DFT-HSE06 run on Mg3WO6 in Ia-3 finished: computed Eg (direct) = 5.06 eV, ρ = 5.45 g/cc, energy relative to competing phases = 41 meV atom⁻¹
DD-RSH-CAM with spin-orbit coupling run on Sr3AgAsTe2 in P63/mmc finished: computed energy band gap = 1.41 eV
DFT-r2SCAN run on orthorhombic BaCu₂P₄ (133) in Fddd finished: surface energy per unit area = 0.64 J m-2
r2SCAN+U run on normal spinel manganese gallium oxide (100) (remark: may be polar) finished: surface energy per unit area = 1.72 J m-2